1. ordered Au₂PbP₁.₅Sb₀.₅ [Cm, no. 8]: PET-MAD-S 1.6 (machine-learned potential) bulk modulus 66 GPa